DFT results

When magnesium orthovanadate (Mg3V2O8) [#64] is calculated with the study of doping limits (r2SCAN, against HSE06's band edges), the n-type doping limit below the conduction-band bottom is 0.41 eV.
When Mo3Nd2O12 [#15] is calculated with the study of doping limits (r2SCAN, against HSE06's band edges), the n-type doping limit below the conduction-band bottom is 0.35 eV and the p-type doping limit above the valence-band top is 2.46 eV.
We ran the study of doping limits (r2SCAN, against HSE06's band edges) on Ga2PSb [#115] and found that its n-type doping limit below the conduction-band bottom is -0.42 eV and its p-type doping limit above the valence-band top is -0.92 eV.
When RbGe3As3 [Pnma] is calculated with the study of doping limits (r2SCAN, against HSE06's band edges), the n-type doping limit below the conduction-band bottom is 0.55 eV, the p-type doping limit above the valence-band top is 0.46 eV and the higher doping limit is 0.55 eV.
When As2Li8Se [#71] is calculated with the study of doping limits (r2SCAN+rVV10, against HSE06's band edges), the n-type doping limit below the conduction-band bottom is 0.453 eV and the p-type doping limit above the valence-band top is 0.00 eV.
When cadmium metaarsenate (CdAs2O6) [#162] is calculated with the study of doping limits (r2SCAN, against HSE06's band edges), the n-type doping limit below the conduction-band bottom is -0.32 eV and the p-type doping limit above the valence-band top is 1.33 eV.
We ran the study of doping limits (r2SCAN+rVV10, against HSE06's band edges) on alpha-nitrogen tetroxide and found that its n-type doping limit below the conduction-band bottom is 0.04 eV and its p-type doping limit above the valence-band top is -0.06 eV.
When zinc-blende gallium(III) arsenide is calculated with the study of doping limits (r2SCAN, against HSE06's band edges), the n-type doping limit below the conduction-band bottom is -0.34 eV, the p-type doping limit above the valence-band top is -0.92 eV and the lower doping limit is -0.92 eV.
When AgCuIn2Se4 [#82] is calculated with the study of doping limits (r2SCAN+rVV10, against HSE06's band edges), the n-type doping limit below the conduction-band bottom is -0.03 eV, the p-type doping limit above the valence-band top is -0.03 eV and the lower doping limit is -0.03 eV.
When tetragonal zirconium oxide sulfide is calculated with the study of doping limits (r2SCAN, against HSE06's band edges), the n-type doping limit below the conduction-band bottom is -0.99 eV and the p-type doping limit above the valence-band top is 0.27 eV.
When AgAlCd2Te4 [#121] is calculated with the study of doping limits (r2SCAN, against HSE06's band edges), the n-type doping limit below the conduction-band bottom is 0.48 eV, the p-type doping limit above the valence-band top is 0.34 eV and the lower doping limit is 0.34 eV.
When Sn3S4 [C2/m] is calculated with the study of doping limits (r2SCAN+rVV10, against HSE06's band edges), the n-type doping limit below the conduction-band bottom is 0.086 eV.
When Ga4LaO12Pr3 [#6] is calculated with the study of doping limits (r2SCAN, against HSE06's band edges), the n-type doping limit below the conduction-band bottom is 1.07 eV and the p-type doping limit above the valence-band top is 1.13 eV.
We ran the study of doping limits (r2SCAN, against HSE06's band edges) on Mg4S6Si [#9] and found that its n-type doping limit below the conduction-band bottom is 0.78 eV.
We ran the study of doping limits (r2SCAN, against HSE06's band edges) on Ga2SiS [I-42d] and found that its n-type doping limit below the conduction-band bottom is 0.57 eV, its p-type doping limit above the valence-band top is 0.46 eV and its lower doping limit is 0.46 eV.
We ran the study of doping limits (r2SCAN, against HSE06's band edges) on ClPr3S8Si2 [#15] and found that its n-type doping limit below the conduction-band bottom is 0.81 eV and its p-type doping limit above the valence-band top is 0.95 eV.